First-principles data

Compound; Functional; Remark; Result
single Pd adatom at a triangular-microfacet step edge (B step) on the (111) face of Ag; transition-state theory on RPBE with r²SCAN+rVV10's prefactor; "the same calculation in r2SCAN+rVV10 missed its lab check on barriers; only a scale, as the barrier is under 3 kT"; "adatom jump rate per path on the terrace at 25 °C 3.9e+11 s⁻¹; adatom jump rate per path on the terrace at 100 °C 5.3e+11 s⁻¹; adatom jump rate per path on the terrace at 250 °C 7.6e+11 s⁻¹; adatom jump rate per path on the terrace at 400 °C 9.4e+11 s⁻¹"
lone Mg adatom at a square-microfaceted A step on Au(111); transition-state theory on RPBE with r²SCAN+rVV10's prefactor; "the same calculation in r2SCAN+rVV10 missed its lab check on barriers; the adatom is metastable, as it's lower once it enters or rearranges the surface"; adatom jump rate per path on the terrace at 25 °C 7.9e+10 s⁻¹
one adsorbed Zn atom at an A-type step (square, {100}-like step face) on Zn(0001); transition-state theory on r²SCAN+rVV10; "this method missed its lab check on barriers; only a scale, as the barrier is under 3 kT"; "adatom jump rate per path on the terrace at 25 °C 4.1e+11 s⁻¹; adatom jump rate per path on the terrace at 100 °C 4.6e+11 s⁻¹; adatom jump rate per path on the terrace at 250 °C 5.4e+11 s⁻¹; adatom jump rate per path on the terrace at 400 °C 5.9e+11 s⁻¹"
lone Sn adatom at a square-microfaceted A step on Ni(111); transition-state theory on r²SCAN+rVV10 with RPBE's prefactor; "this method missed its lab check on barriers; only a scale, as the barrier is under 3 kT"; "adatom jump rate per path on the terrace at 250 °C 1e+11 s⁻¹; adatom jump rate per path on the terrace at 400 °C 1.8e+11 s⁻¹"
a single Zr adatom at a B step (with a triangular microfacet) of Pd(111); transition-state theory on RPBE with PBEsol's prefactor; "the same calculation in r2SCAN+rVV10 missed its lab check on barriers; the search for paths was incomplete; the adatom is metastable, as it's lower once it enters or rearranges the surface; a saddle lies slightly off the traced path; the slab's magnetism may be an artefact; only a scale, as the barrier is under 3 kT"; "adatom jump rate per path on the terrace at 25 °C 2e+11 s⁻¹; adatom jump rate per path on the terrace at 100 °C 3.5e+11 s⁻¹; adatom jump rate per path on the terrace at 250 °C 6.4e+11 s⁻¹; adatom jump rate per path on the terrace at 400 °C 9.1e+11 s⁻¹"